Simulation summary

Crystal & Symmetry & Case & Functional & Remark & Result \\
\hline
InGaSb2 & P3m1 & - & GGA-PBEsol & - & lattice parameter a 4.454 Å; cell length c 7.351 Å \\
Mg3Cd & P63/mmc & - & GGA-PBE & doubtful & density of electronic states g(E) within roughly 0.4 eV on either side of the Fermi level 0.332 states/eV per atom \\
ordered Ge$_{1.5}$Si$_{1.5}$N$_{4}$ & P-6, no. 174 & In replacing Ge, substitution level 1/6 & PBE+D3(BJ) & doubtful: the moment doesn't fit the electron count, so bands are partly filled on this k-mesh & total spin magnetic moment of the cell 0.691 Bohr magnetons; maximum local spin moment 0.105 Bohr magnetons \\
ordered In$_{0.5}$Ga$_{0.5}$P$_{0.5}$Sb$_{0.5}$ & P3m1, no. 156 & (11-20) face, d$_{slab}$ = 6.4 Å & GGA-PBE & - & ⟨d$_{NN}$⟩ 2.524 Å; separation of the film's two opposite outermost atomic planes 5.195 Å; shortest interatomic distance d$_{min}$ 2.373 Å \\